Calculated properties

Task: estimate the DFT-PBEsol result for PbHgSeS (No. 6).
Answer: calculated Eg 0.43 eV

Q: What does HISS give for the Gd2OS2(110) surface (No. 14) (film thickness 10.6 Å)?
A: The calculated Eg is 3.25 eV.

Q: What does PBEsol+DMFT give for the Co2Pd6Ni(100) surface (No. 69) (film thickness 3.8 Å)?
A: The calculated Eg is 0.00 eV.

Task: estimate the HSE12s result for the Hf3ZrN3(11-20) surface (No. 160) (film thickness 4.8 Å).
Answer: calculated Eg 0.00 eV

Task: estimate the LDA+U result for Sr2LaFe3O9 (No. 164).
Answer: calculated Eg 0.00 eV

Q: What does DFT-r2SCAN give for the Rh3In(001) surface (No. 59) (film thickness 9.5 Å)?
A: The calculated Eg is 0.00 eV.

Q: What does HSEsol give for Cd3Zn2S2Se3 (No. 160)?
A: The calculated Eg is 1.46 eV.

Q: What does DFT-HSE06 give for Co2ZrGe2 (No. 69)?
A: The calculated Eg is 0.00 eV.

Task: estimate the DFT-HSE06 result for a (10-10)-oriented slab of Ti2NiAl3 (around 9 Å in thickness, indices relative to the ordered structure's axes).
Answer: calculated Eg 0.00 eV

Task: estimate the DFT-HSE06 result for KNaNb2O6 (NKN) (No. 123).
Answer: calculated Eg 2.93 eV

Task: estimate the HSEsol result for Y4N3 (No. 139).
Answer: calculated Eg 0.00 eV

Q: What does DFT-PBEsol give for CdHg3S4 (No. 38)?
A: The calculated Eg is 0.00 eV.